Computed values

When a regular Si-O bond near the interface of monoclinic HfO2(001) on amorphous SiO2 (0.6 Å into the amorphous SiO2 from interface 1, total charge 0, reaction: Si-O + HF → Si-F + H-O) is calculated with r²SCAN (remark: one path at one site in one model; the bonds that change differ from those named; an end point may not be fully relaxed; not checked against measurements), the forward barrier is 1.63 eV.
We ran r2SCAN+rVV10 on an O vacancy near the interface of SiO2 on both polar faces of 4H-SiC (3.1 Å into the amorphous SiO2 from interface 1, the Si face, (0001), of 4H-SiC against SiO2, total charge 0, reaction: Si-Si + a free H atom → Si• + H-Si, or a bridge of H) (remark: one path at one site in one model; the reactants have a lower arrangement; not checked against measurements) and found that its forward barrier is 0.69 eV and its reaction energy (final less initial state) is -1.24 eV.
We ran HSE06 on an interfacial Si dangling bond (O₂Si back-bonds) at the Si(110)/SiO2 interface (1.4 Å into the amorphous SiO2 from interface 1, total charge 0, reaction: Si• + HF → Si-F + H) (remark: one path at one site in one model; the released atom ends up bonded, not free; the climb out of an intermediate well exceeds this barrier; more than one step, with one saddle converged; not checked against measurements) and found that its forward barrier is 0.21 eV.
When a Ge DB (Si3≡Ge•) near the relaxed-Si0.75Ge0.25(001)/SiO2 interface (0.5 Å into the Si0.75Ge0.25 from interface 2, total charge 0, reaction: Ge• + HF → Ge-F + H) is calculated with r2SCAN+rVV10 (remark: one path at one site in one model; the released atom ends up bonded, not free; not checked against measurements), the forward barrier is 1.26 eV.
We ran RPBE on three-coordinated Si defect (2 × Si, 1 × O neighbors) near the interface of Si(001) with HfSiO4 (0.7 Å into the Si from interface 1, the upper (001) face of Si against HfSiO4, total charge 0, reaction: Si-H + H′2 → Si-H′ + HH′) (remark: one path at one site in one model; the same calculation in HSE06 missed its lab check) and found that its forward barrier is 2.02 eV.
When a Ga dangling-bond centre with two As and one O neighbours near the interface of Al2O3 and cation-terminated In0.5Ga0.5As(001) (0.5 Å into the In0.5Ga0.5As from interface 1, the upper cation-terminated (001) face of In0.5Ga0.5As against Al2O3, total charge 0, reaction: among the atoms of Ga• + HCl, a step that breaks As-In, In-O, O-Al and Cl-H and forms In-O, In-Cl, Ga-H and Al-O) is calculated with HSE06 (remark: one path at one site in one model; a more direct path may be much lower; the reactants have a lower arrangement; not checked against measurements), the forward barrier is 0.23 eV.
When an As dangling bond backed by two Ga and one As, near the Al2O3/As-terminated GaAs(001) interface (1.2 Å into the GaAs from interface 1, the upper As-terminated (001) face of GaAs against Al2O3, total charge 0, reaction: As• + HF → As-F + H) is calculated with LC-ωPBE (remark: one path at one site in one model; the dangling bond's spin starts on another atom; the released atom ends up bonded, not free; an end point may not be fully relaxed; more than one step, with one saddle converged; the path dips below its start; not checked against measurements), the forward barrier is 2.32 eV.
When an N vacancy near the interface of HfO2 on GaN(0001) (4.1 Å into the GaN from interface 1, the Ga face, (0001), of GaN against HfO2, total charge +2, reaction: H in the N vacancy → the vacancy + H on a nearby anion) is calculated with HISS (remark: one path at one site in one model; not checked against measurements), the forward barrier is 2.64 eV, the reverse barrier is 1.43 eV and the reaction energy (final less initial state) is 1.20 eV.